Simulation summary

Compound, Space group, Theory, Result
In3NiSi2Y3, P-62m, r2SCAN, nearest-neighbour Ni–In distance 2.74 Å; nearest-neighbour In–Si distance 2.78 Å; nearest-neighbour Y–Ni distance 2.91 Å
Ag2Sc2US6, C2/m, r2SCAN, nearest-neighbour Ag–S distance 2.46 Å; nearest-neighbour Sc–S distance 2.59 Å; nearest-neighbour U–S distance 2.70 Å
LiBa2Al(CN2)4, P212121, r2SCAN, nearest-neighbour C–N distance 1.20 Å; nearest-neighbour Al–N distance 1.84 Å; nearest-neighbour Li–N distance 2.04 Å; nearest-neighbour Ba–N distance 2.80 Å
B4MoNb2Ti3, Amm2, r2SCAN, nearest-neighbour B–B distance 1.79 Å; nearest-neighbour Mo–B distance 2.38 Å; nearest-neighbour Ti–B distance 2.39 Å; nearest-neighbour Nb–B distance 2.41 Å
AuGe3Sr3, C2/m, r2SCAN, nearest-neighbour Ge–Ge distance 2.45 Å; nearest-neighbour Au–Ge distance 2.65 Å; nearest-neighbour Sr–Ge distance 3.19 Å
Al2NiV, P4/mmm, r2SCAN, nearest-neighbour Ni–Al distance 2.47 Å; nearest-neighbour V–V distance 2.74 Å
BiLa3S6, R-3, r²SCAN+rVV10, nearest-neighbour Bi–S distance 2.76 Å; nearest-neighbour La–S distance 2.85 Å
AgAu4CuZn2, R-3m, r2SCAN, nearest-neighbour Cu–Au distance 2.60 Å; nearest-neighbour Au–Zn distance 2.66 Å; nearest-neighbour Ag–Au distance 2.79 Å
Ir4MnSc3, P4/mmm, r2SCAN, nearest-neighbour Mn–Ir distance 2.68 Å; nearest-neighbour Sc–Ir distance 2.76 Å
P12Sn3Sr14, R3, r²SCAN+rVV10, nearest-neighbour Sn–P distance 2.53 Å; nearest-neighbour Sr–P distance 3.01 Å
Al4AuBa2Pd, Amm2, r2SCAN, nearest-neighbour Pd–Al distance 2.55 Å; nearest-neighbour Au–Al distance 2.60 Å; nearest-neighbour Ba–Pd distance 3.32 Å; nearest-neighbour Ba–Au distance 3.38 Å
Ag2AuCu2Zn2, C2/m, r2SCAN, nearest-neighbour Cu–Zn distance 2.55 Å; nearest-neighbour Ag–Zn distance 2.66 Å; nearest-neighbour Au–Zn distance 2.71 Å
Tl2CuSnS4, I-4, r²SCAN+rVV10, nearest-neighbour Cu–S distance 2.27 Å; nearest-neighbour Sn–S distance 2.42 Å; nearest-neighbour Tl–S distance 3.09 Å
C24H24N2O2, P-1, r²SCAN+rVV10, nearest-neighbour H–N distance 1.02 Å; nearest-neighbour C–H distance 1.08 Å; nearest-neighbour C–O distance 1.24 Å; nearest-neighbour C–C distance 1.39 Å
Be2F8K2Sn, R-3m, r2SCAN, nearest-neighbour Be–F distance 1.53 Å; nearest-neighbour Sn–F distance 2.51 Å; nearest-neighbour K–F distance 2.52 Å
C7H13CoN6, P21/m, r²SCAN+rVV10, nearest-neighbour N–H distance 1.02 Å; nearest-neighbour C–H distance 1.09 Å; nearest-neighbour C–N distance 1.16 Å; nearest-neighbour Co–C distance 1.85 Å
C11H10Cl2CuIN2S2, P-1, r²SCAN+rVV10, nearest-neighbour H–C distance 1.08 Å; nearest-neighbour N–C distance 1.34 Å; nearest-neighbour C–C distance 1.38 Å; nearest-neighbour C–Cl distance 1.77 Å; nearest-neighbour C–S distance 1.77 Å; nearest-neighbour N–Cu distance 2.02 Å
CoHf6Te2, P-62m, r2SCAN, nearest-neighbour Hf–Co distance 2.55 Å; nearest-neighbour Hf–Te distance 2.95 Å
NaLaPo2, R-3m, r²SCAN+rVV10, nearest-neighbour La–Po distance 3.30 Å; nearest-neighbour Na–Po distance 3.32 Å
As2BaCaPd2, P-3m1, r2SCAN, nearest-neighbour Pd–As distance 2.48 Å; nearest-neighbour Ca–Pd distance 3.18 Å; nearest-neighbour Ba–As distance 3.45 Å
Ir2RhTe6, C2/m, r2SCAN, nearest-neighbour Ir–Te distance 2.62 Å; nearest-neighbour Rh–Te distance 2.67 Å
Ba8Mn3N8, C2/m, r2SCAN, nearest-neighbour Mn–N distance 1.69 Å; nearest-neighbour Ba–N distance 2.65 Å
Br4Cl2K2V, C2/m, r²SCAN+U+rVV10, nearest-neighbour V–Cl distance 2.25 Å; nearest-neighbour V–Br distance 2.52 Å; nearest-neighbour K–Cl distance 3.28 Å
GeRb4Se4, P4_2/nmc, r²SCAN+rVV10, nearest-neighbour Ge–Se distance 2.37 Å; nearest-neighbour Rb–Se distance 3.45 Å
H5Li4Rh, I4/mmm, r2SCAN, nearest-neighbour Rh–H distance 1.75 Å; nearest-neighbour Li–H distance 1.88 Å
AlO4Rb2Tl, I-4, r2SCAN, nearest-neighbour Al–O distance 1.77 Å; nearest-neighbour Tl–O distance 2.14 Å; nearest-neighbour Rb–O distance 2.78 Å
AgIBr, P-1, r²SCAN+rVV10, nearest-neighbour Ag–Br distance 2.75 Å; nearest-neighbour I–I distance 2.78 Å
Co8Hf3Mn, R3m, r2SCAN, nearest-neighbour Co–Co distance 2.40 Å; nearest-neighbour Hf–Co distance 2.74 Å; nearest-neighbour Mn–Co distance 2.79 Å
Cs5U2S4AtCl8, Immm, r²SCAN+rVV10, nearest-neighbour S–S distance 2.07 Å; nearest-neighbour U–Cl distance 2.67 Å; nearest-neighbour Cs–Cl distance 3.42 Å; nearest-neighbour Cs–At distance 3.74 Å
InSe3, P1, r²SCAN+rVV10, nearest-neighbour Se–Se distance 2.35 Å; nearest-neighbour In–Se distance 2.57 Å
Cs2P3Se6, P2_1/c, r²SCAN+rVV10, nearest-neighbour P–Se distance 2.13 Å; nearest-neighbour P–P distance 2.23 Å; nearest-neighbour Cs–P distance 3.51 Å; nearest-neighbour Cs–Se distance 3.64 Å
Be2K2O5Rb4, C2/m, r2SCAN, nearest-neighbour Be–O distance 1.57 Å; nearest-neighbour K–O distance 2.64 Å; nearest-neighbour Rb–O distance 2.75 Å